Simulation summary

LuO2Tl (R-3m) / r2SCAN with independent particles and HSE06's gap, at 589 nm / birefringence at 589 nm, if that lies below the direct gap 0.489 / refractive index at 589 nm, if that lies below the direct gap 2.88
NH4Ga3F9 (P63mc) / DFT-PBEsol / magnetic moment 0.00 μB/atom
B4O12Sr2TiZr (R-3) / DFT (r2SCAN) / volume 11.7 Å³/atom
PtSeTe (P3m1), spin-orbit: if heavy / Ziman's formula (on r2SCAN's electron-phonon coupling, with PBEsol's spin-orbit correction) / rise of the phonon-limited resistivity with temperature at 300 K in r2SCAN, with any correction for spin-orbit coupling 0.352 % per K